Computed values

At the optB88-vdW//rev-vdW-DF2 level, the elementary reaction chain-C6* → CCCCC* + C* over Ru(0001) (chain-C6: a chain of bare carbon atoms) (remark: not checked against measurements) shows a reaction energy (each species adsorbed separately) of -0.49 eV.
At the rev-vdW-DF2 level, the dissociation of adsorbed BHF into adsorbed BH and F on Mo(321) (remark: not checked against measurements) shows a reaction energy (each species adsorbed separately) of -0.82 eV.
At the rev-vdW-DF2 level, the reaction CH3C(O)O* + O* → CH2C(O)O* + OH* on the Rh(211) surface (remark: not checked against measurements) shows a reaction energy (each species adsorbed separately) of 0.20 eV.
According to r2SCAN+rVV10, the reaction O-H* + Ru(C6H6)(chd) → O-Ru(C6H6)(chd·H)* (Ru(C6H6)(chd) = (benzene)(1,3-cyclohexadiene)ruthenium) at a full inhibitor layer of acetic acid (bound by AcOH + OH* → C2H3O2* + H2O; 3.4 per nm²), less one molecule per cell, on amorphous SiO2 with 4.1 OH/nm² (lateral cell area: 1.45 nm²) (remark: not checked against measurements; a spectator ligand has slipped on or left its metal; one patch of a glass that a learned potential made; the slab has a lower form) has a reaction energy (from the separated reactants to the adsorbed products) of 0.27 eV.
At the RPBE//rev-vdW-DF2 level, the reaction CH2CHC* + O* → CH2CC* + OH* on the Ir(211) surface (remark: not checked against measurements) shows a reaction energy (each species adsorbed separately) of -0.10 eV.
At the optB88-vdW//r2SCAN+rVV10 level, the reaction Zr(NMe2)4 → Zr(NMe2)3* + NMe2* (Zr(NMe2)4 = tetrakis(dimethylamido)zirconium) on bare TiN(100) surface (lateral cell area: 1.16 nm²) (remark: not checked against measurements) shows a reaction energy (from the separated reactants to the adsorbed products) of -2.36 eV.
At the RPBE//rev-vdW-DF2 level, the reaction WBr5* + Al* → WBr4* + AlBr* on the W(110) surface (remark: this method puts whole depositions too far uphill) shows a reaction energy (each species adsorbed separately) of -1.07 eV.
According to r2SCAN+rVV10//rev-vdW-DF2, the reaction Co(Me-amd)* + O* → Co(CH3NC(CH3)NCH2)* + OH* on Co(0001) (Me-amd: N,N'-dimethylacetamidinate) (remark: this method puts whole depositions too far uphill) has a reaction energy (each species adsorbed separately) of -0.27 eV.